gas-phase dissociation AlH(nBu) → Al(nBu) + H by r2SCAN-D4//ωB97X-D3(BJ) (remark: not checked against measurements) → 0 K bond dissociation energy 2.29 eV